We ran r2SCAN+rVV10 on L12-ordered AgAu3 and found that its formation energy per atom is -0.06 eV per atom.
When Sb3Sc4Te in No. 65 is calculated with r2SCAN+rVV10, the density ρ is 5.56 g/cm³, the decomposition energy ΔEd (compound minus competing phases) is 8 meV atom⁻¹, the cohesive energy Ec is 4.68 eV per atom and the D(EF) is 0.29 per eV per atom.
When a (210)-oriented PtSbTi6 surface in No. 200 is calculated with r²SCAN, the E_surf is 1.90 J/m2.
When a (110)-oriented GeLaPt surface in No. 109 is calculated with GGA-PBEsol, the E_surf is 1.11 J/m2.
We ran HSE06 with spin-orbit coupling where it matters, over all directions on O9Sc4Sr3 in No. 146 and found that its me* is 0.81 m_0.
When InAsS3 in Cmc21 is calculated with a fit to the RPA's screening (on r2SCAN's bands), the range-separation parameter μ is 1.26 Å⁻¹.
We ran r2SCAN+D4 on a (10-1)-oriented S2Sb5Se5 surface in No. 12 and found that its E_surf is 0.18 J/m2.
When AlSi7Ti4 in No. 25 is calculated with r²SCAN, the formation energy per atom is -0.56 eV per atom.
We ran r²SCAN on Ce3Mn4Si4 in No. 71 and found that its formation energy per atom is -0.56 eV per atom.
When a (0001)-oriented B2O6Sr3 surface in No. 167 is calculated with r²SCAN, the IP is 4.74 eV.
When Fe2LuSi2 in No. 139 is calculated with r²SCAN, the site magnetic moment (max.) is 2.56 μ_B, the saturation magnetization is 0.77 T, the modulus of the electron spin polarization P(EF) is 5 % and the ferromagnetic stabilization energy relative to the lowest competing magnetic order is 44 meV per magnetic atom.
We ran the study of a defect (r2SCAN, against HSE06's band edges) on a Fe interstitial defect (Fe_i) in triclinic CaO5Si2 and found that its mid-gap defect formation energy in the most favourable chemical-potential limit is 4.04 eV and its interstitial formation energy at mid-gap (elemental reference) is 4.04 eV.
When BiMg2Na3O6 in No. 12 is calculated with r²SCAN, the cell volume per atom is 11.5 Å³/atom.
When Sc11VW12O48 in P2/m is calculated with r2SCAN+U, the magnetization M is 0.00 μ_B/atom.
When CsPrSe3Zn in No. 63 is calculated with HSE (remark: 4f levels left out), the calculated direct band gap is 2.90 eV and the calculated SOC-corrected band gap is 2.77 eV.
We ran RPBE on YPd2In2 in P21/m (remark: −2.39 eV on another face) and found that its RPBE-calculated sulfur adsorption energy ΔE_S* is -2.619 eV.
We ran r2SCAN+rVV10 on Ag2MgSiTe4 in No. 82 and found that its cell volume per atom is 30.8 Å³/atom.
When a N interstitial defect (N_i) in β′-Gd2Mo3O12 is calculated with r²SCAN, the binding energy of a single interstitial N atom is -3.31 eV, the ΔV_rel(N_i) is 3.2 Å3 and the net cell magnetic moment change ΔM for one added N atom is 1 μ_B.
When Cu2O5S2Sc2Sr3 in No. 139 is calculated with a search for surface states (r2SCAN), the calculated band gap of the surface at the semilocal level is 2.20 eV.
We ran r²SCAN on Cu3PdZr4 in No. 25 and found that its formation energy per atom is -0.26 eV per atom.
We ran r²SCAN on CKNO in No. 46 and found that its cell volume per atom is 15.9 Å³/atom.
We ran r²SCAN on Ge4Ni4Sr3 in No. 71 and found that its cell volume per atom is 19.8 Å³/atom.
When Ag3HfNaS4 in No. 215 is calculated with HSE, the formation energy per atom is -0.89 eV per atom.
We ran r²SCAN on Sc4SiSe3 in I4/mmm and found that its surface energy of the most stable facet and termination is 0.62 J/m2 and its work function of the most stable termination of the lowest-energy surface is 3.26 eV.